2H-carborundum [P63mc, No. 186], starting from the wurtzite structure by GGA-PBEsol → ΔE relative to P63mc (form 1) 3.38 meV per atom
15R-zinc monosulfide by PET-MAD-S 1.6 (machine-learned potential) → ΔE relative to P63mc (form 1) 0.06 meV per atom